Simulation summary

According to vdW-DF-cx, the (0001) surface of Mg4Zn3 [P63/m] (11.5 Å film) has a DOS within ~0.2 eV of E_F of 0.416 states/eV per atom.
At the r²SCAN level, a (110)-oriented surface of HfRhPdSn [#216] (film 9.2 angstroms in thickness) shows a DOS within ~0.2 eV of E_F of 0.616 states/eV per atom.
At the LDA level, a (010)-oriented surface of Au3Ge2 [#2] (film 10.5 angstroms in thickness) shows a DOS within ~0.2 eV of E_F of 0.429 states/eV per atom.
According to r²SCAN+D3(BJ), a sheet of TaW2SnS8 [#8] (2-layer stack) has a DOS within ~0.2 eV of E_F of 0.294 states/eV per atom.
At the GGA-PBEsol level, a (010)-oriented surface of Zr2Ti3RuN6 [#12] (film 9.2 angstroms in thickness) shows a DOS within ~0.2 eV of E_F of 0.697 states/eV per atom.
At the PBEsol+SOC level, a (10-10)-oriented surface of Li3NdBi2 [#164] (film 8.1 angstroms in thickness) (remark: doubtful) shows a DOS within ~0.2 eV of E_F of 0.914 states/eV per atom.
At the r²SCAN+rVV10 level, a sheet of ZrSeTe [#8] (2-layer stack) shows a DOS within ~0.2 eV of E_F of 0.128 states/eV per atom.
According to PBEsol+D3, the (001) surface of Au2Ag [I4/mmm] (18.4 Å film) has a DOS within ~0.2 eV of E_F of 0.287 states/eV per atom.
At the GGA-PBEsol level, a (001)-oriented surface of CaNi4Si2 [#136] (film 5.4 angstroms in thickness) shows a DOS within ~0.2 eV of E_F of 0.526 states/eV per atom.
At the r²SCAN level, the (10-10) surface of Fe5Sn [P-3m1] (14.2 Å film) shows a DOS within ~0.2 eV of E_F of 0.554 states/eV per atom, an electron spin polarization in an energy window around E_F of -40.49 % and a largest local magnetic moment (spin contribution) of 2.921 Bohr magnetons.
According to vdW-DF2, a (010)-oriented surface of NiCu5 [#38] (film 5.0 angstroms in thickness) has a DOS within ~0.2 eV of E_F of 0.506 states/eV per atom.
According to BEEF-vdW, ZrNb2Mo2 [Cmcm] has a DOS within ~0.2 eV of E_F of 1.155 states/eV per atom.
At the r²SCAN level, a (100)-oriented surface of Sr2Ag2In [#127] (film 8.1 angstroms in thickness) (remark: doubtful) shows a DOS within ~0.2 eV of E_F of 0.637 states/eV per atom.
According to r²SCAN, a (100)-oriented surface of WRuNi2 [#119] (film 7.4 angstroms in thickness) has a DOS within ~0.2 eV of E_F of 1.025 states/eV per atom.
At the r²SCAN level, a (11-20)-oriented surface of RhNiCu2 [#166] (film 6.4 angstroms in thickness) shows a DOS within ~0.2 eV of E_F of 0.879 states/eV per atom, an electron spin polarization in an energy window around E_F of -38.11 % and a largest local magnetic moment (spin contribution) of 0.787 Bohr magnetons.
According to r²SCAN, a (110)-oriented surface of CoPt [#141] (film 9.2 angstroms in thickness) has a DOS within ~0.2 eV of E_F of 0.800 states/eV per atom, an electron spin polarization in an energy window around E_F of -71.06 % and a largest local magnetic moment (spin contribution) of 2.182 Bohr magnetons.